[r²SCAN] monoclinic ZrO2 (space group P21/c), Mg on Zr's site next to Mg on Zr's site, charge -2, atom: Mg with 6 O at 2.06 to 2.34 Å, part of the defect: Bader charge of Mg (ground state) = 1.70 e
[r²SCAN] ditantalum nitride (Ta2N) (space group #162), vacancy-mediated magnesium diffusion, substitutional on the Ta site, paired with V_Ta: Bader charge of Mg (in the lowest state) = 1.61 e, magnetic moment of Mg (in the lowest state) = 0 μB, relaxation volume (in the lowest state) = -4.4 Å³, shortest Mg-N distance (in the lowest state) = 2.17 Å
[r²SCAN] interstitial Mg in amorphous Ru50Ti50, inserted into the largest voids, then relaxed, average over sites (remark: a learned potential made the glass): Bader charge of Mg (at the easiest hop's saddle) = 1.50 e, Bader volume of Mg (at the easiest hop's saddle) = 5.7 Å³, magnetic moment of Mg (at the easiest hop's saddle) = 0 μB, distance from Mg to its nearest atom (at the easiest hop's saddle) = 2.57 Å
[r²SCAN] rhodium silicide (RhSi) (space group #62), vacancy-mediated magnesium diffusion, at a Si lattice site with a paired Si vacancy, cell axes ordered b < a < c: Bader charge of Mg (in the lowest state) = 1.58 e, magnetic moment of Mg (in the lowest state) = 0 μB, relaxation volume (in the lowest state) = 0.9 Å³, shortest Mg-Rh distance (in the lowest state) = 2.54 Å, shortest Mg-Si distance (in the lowest state) = 2.65 Å
[r²SCAN] C-type scandia, vacancy–magnesium defect pair (V_{O}–Mg_{Sc}), charge -1, on the Sc site with 6 O at 2.12 Å, atom: Mg with 5 O at 2.08 to 2.13 Å, part of the defect (remark: leaves out electrons in basins with no nucleus): Bader charge of Mg (ground state) = 1.66 e
[r²SCAN] divanadium nitride (V2N) (space group #162), Mg_{i} migration: Bader charge of Mg (at the transition state) = 1.47 e, magnetic moment of Mg (at the transition state) = 0 μB, relaxation volume (at the transition state) = 13.9 Å³, shortest Mg-N distance (at the transition state) = 2.10 Å, shortest Mg-V distance (at the transition state) = 2.17 Å
[r²SCAN] single Mg interstitial in H-free a-SiOC containing 9% C, q = 0, average of the lowest-energy sites of the cells (remark: the glass is a bond-switching model): Bader charge of Mg = 1.74 e, net spin moment = 0.0 μB